First-principles data

## HgPbSn₂Te₄ (Pmmm), Au_{Sn} defect, 1 in 8
r²SCAN results
cell length a: 4.457 Å
lattice parameter b: 6.293 Å
c-axis length: 8.936 Å
change in average atomic volume: -1.628 %

## LaN₂Zr (R3̄m)
v2-sregTM results
density of electronic states g(E) within roughly 0.4 eV on either side of the Fermi level: 0.280 states/eV per atom

## Ta2MoVS8 (Pmm2), neutral S-on-Ta antisite (site 1 of 2), 24-atom cell, from the pure elements
r²SCAN results
remark: doubtful: it includes the strain energy of another functional's geometry
ΔEf: 6.21 eV

## Ca₃Ga₄Ni₂ (C2/m), (010) face, 8.6 Å film
r²SCAN results
WF: 3.44 eV